Q: What does r2SCAN give for LiAgTe (F-43m)?
A: The average volume per atom is 24.0 Å³/atom.